At the r2SCAN meta-GGA level, As3Bi2Ga4In (R3m) shows an a-axis length of 4.265 Å, a c of 52.39 Å, a density ρ of 6.255 g/cc and an average nearest-neighbor distance of 2.559 Å.
According to LAK, intermetallic Ti4InSn (P-6m2) has a ΔHf of -0.19 eV/atom.
According to DFT (PBEsol), Ni2PdAl (P4/mmm) (remark: without LO-TO splitting) has an ω_max(Γ) of 310 1/cm.
At the WC level, intermetallic Zr2Sn (P4/nmm) (at the lattice parameters of Zr2Ge) shows a density of electronic states g(E) within roughly 0.2 eV on either side of the Fermi level of 0.619 states/eV per atom.
According to AM05, Pt3Co5Pd2 (P3m1) has a magnetic moment of 1.08 μ_B/atom.
According to BEEF-vdW, Pt2ReSSe5 (P3m1) (remark: doubtful: it relaxed to a cell whose proportions differ from the given one's by over 8%) has a density of electronic states g(E) within roughly 0.2 eV on either side of the Fermi level of 0.360 states/eV per atom, a spin polarization near the Fermi level of 67.98 % and a largest atomic spin magnetic moment of 0.919 μB.
At the PET-MAD-S 1.6 (machine-learned potential) level, pyrochlore Bi2Ir2O7 (+0.8% axial strain in the [111] direction) shows an E_strain of 0.660 meV atom⁻¹ and a longitudinal stress in uniaxial tension (+) or compression (−) of 1.999 GPa.
At the r2SCAN meta-GGA level, BaNi4O7 (barium nickel oxide) (P63/m) shows a density of electronic states g(E) within roughly 0.4 eV on either side of the Fermi level of 0.306 states/eV per atom, a spin polarization near the Fermi level of -98.03 % and a largest atomic spin magnetic moment of 1.659 μB.
According to DFT (PBEsol), RbTe (P-62m) (at 1 GPa) has a theoretical minimum direct band gap of 0.932 eV.
According to EAM (force field), intermetallic Pt5Au3 (R-3m) has an average volume per atom of 15.7 Å³/atom.
According to DFT (PBEsol), Ba4Pt (Pm-3m) (+1.5% biaxial strain in the (001) plane, other dimensions held) has a density of electronic states g(E) within roughly 0.2 eV on either side of the Fermi level of 0.772 states/eV per atom, an E_strain of 3.241 meV atom⁻¹ and a mean in-plane stress σ∥ (positive = tensile) of 0.675 GPa.
At the r2SCAN meta-GGA level, intermetallic TaFe6Ga (P4/mmm) (+3% axial strain in the [001] direction) shows a magnetic moment of 1.53 μ_B/atom.
According to r2SCAN meta-GGA, FeSbSe (P21/c) (under biaxial strain of +2.4% in the (001) plane) has an a-axis length of 6.351 Å, a unit-cell parameter b of 6.242 Å, a c of 6.189 Å, a density ρ of 7.611 g/cc, an average nearest-neighbor distance of 2.415 Å and a minimum first-shell coordination distance d_min of Fe of 2.336 Å. Experiment gives unstrained FeSbSe (arsenopyrite type, P21/c) a density of 7.65 g/cm³ (298 K, X-ray density).
At the DFT-LDA level, YScN2 (C2/m) shows a ΔHf of -2.40 eV/atom.
According to PET-OMat-S (machine-learned potential), Mn3CoGa4 (P4/mmm) (+1% biaxial strain in the (110) plane) has an E_strain of 1.381 meV atom⁻¹ and a mean in-plane stress σ∥ (positive = tensile) of 1.665 GPa.
At the PET-OMat-S (machine-learned potential) level, intermetallic VCu3 (P63/mmc) (remark: not the ground state) shows a Debye characteristic temperature from elastic data of 356.2 K.
At the r2SCAN meta-GGA level, intermetallic Pt9AuSn2 (P4/mmm) (under biaxial strain of +1% in the (001) plane) shows an average volume per atom of 16.2 Å³/atom.
According to RPA@r2SCAN, CO2 (Pbcn) has a ΔHf of -1.36 eV/atom.
According to GW (G0W0 from HSE06), monoclinic InSe (C2/m) has a theoretical minimum direct band gap of 2.148 eV. In experiments on InSe (rhombohedral, R3m), the smallest direct gap is 1.35 eV.
At the HSE06 hybrid DFT level, BaCaZnP2 (barium calcium zinc phosphide) (Cmc21) shows a theoretical minimum direct band gap of 1.391 eV and a harmonic mean of the directional hole effective masses of 0.456 m0.
According to r2SCAN meta-GGA, S2SeZn3 (R3m) has an average electron effective mass of 0.17 m0.
According to r2SCAN meta-GGA, intermetallic Hf2Ni3CuGa2 (P3m1) (+1.5% axial strain in the [0001] direction) has a density of electronic states g(E) within roughly 0.2 eV on either side of the Fermi level of 0.375 states/eV per atom, an E_strain of 2.365 meV atom⁻¹ and a longitudinal stress in uniaxial tension (+) or compression (−) of 3.487 GPa.
At the PET-OMat-S (machine-learned potential) level, intermetallic CoNi4Cu2 (C2/m) shows a bulk modulus B of 187 GPa.
At the HSE06 hybrid DFT level, SbSeTeTl (R3m) shows a ΔHf of -0.30 eV/atom.